Formula; Symmetry; Case; Functional; Result
Ga5AlN3As3; P31m; (10-10) surface, 5.3 Å film; PBEsol; surface energy 0.36 J/m2
Hf3RhCo2; Cmmm; (100) surface, 9.0 Å film; r2SCAN; "mean distance to the nearest neighbour 2.615 Å; distance between the film's outermost nuclei 6.820 Å; shortest distance between two atoms 2.519 Å"